First-principles data

crystal  space group  system  functional  remark  result
Na2HgSiS4  #121  -  HISS  -  bulk modulus B 43 GPa
Ti2MoCu  #225  -  HSE06  -  computed electronic band gap 0.00 eV
LaOBr  P4/nmm  -  LDA+SOC  -  minimum optical phonon frequency ω_min at the Γ point (imaginary modes negative) 99.46 cm-1
La2NiO2  #139  -  r²SCAN+rVV10  -  cell volume per atom 20.0 A^3/atom
MgHf3N4  #221  -  r2SCAN  -  a 4.485 Å; ρ_calc 11.33 g cm⁻³; average nearest-neighbor distance 2.243 Å; shortest center-to-vertex distance in the N coordination polyhedron 2.243 Å; maximum distance from N to its first-shell neighbors 2.243 Å
TiPtS2Te2  #156  on the lattice of SnPtS2Te2  r²SCAN+rVV10  doubtful: it relaxed to a cell whose proportions differ from the given one's by over 8%  minimum optical phonon frequency ω_min at the Γ point (imaginary modes negative) -97.43 cm-1
BaGeO3  R-3  +0.5% biaxial strain in the (11-20) plane  HSE06  -  computed electronic band gap 5.05 eV
V2Al  #139  -  PBEsol  -  bulk resistivity at room temperature 27.8 uOhm cm
RbPbSbBr5Cl  #1  -  r2SCAN  -  formation energy from the elements -1.26 eV atom⁻¹
MgGeP2O8  #12  -2% uniaxial strain along [001]  SevenNet-0+D3(BJ) (machine-learned potential)  -  cell volume per atom 10.4 A^3/atom
BaPdO3  #194  -  evGW@r²SCAN  -  computed electronic band gap 3.73 eV
D022-Mn3Ga  I4/mmm  -2% uniaxial strain along [001]  PBEsol  without LO-TO splitting  highest-frequency Γ mode without LO–TO splitting 281 cm-1
MoZn3Ga3  #166  -  r²SCAN+SOC  -  electronic density of states near the Fermi level (within about 0.2 eV) 0.397 states/eV per atom
InTaF6  #166  -  HSE06  -  computed Eg^dir 4.919 eV
AuCu3  #139  -  PBEsol  -  resistivity–mean free path product in the basal plane 8.383 10⁻¹⁶ Ω m²; ρ × λ parallel to the c axis 7.391 10⁻¹⁶ Ω m²
In2AlGaP3As  #8  +1% biaxial strain in the (010) plane, other dimensions held  PBEsol  -  minimum optical phonon frequency ω_min at the Γ point (imaginary modes negative) 62.86 cm-1